DFT results

Formula & Symmetry & System & Method & Result \\
\hline
TaIr5 & Cmmm & (100) surface, 3.9 Å film & HSE & calculated band gap Eg 0.00 eV \\
CaInMg & No. 62 & (100) surface plane, t_film = 7.7 Å & GGA-PBEsol & DOS within ~0.2 eV of EF 0.617 states/eV per atom \\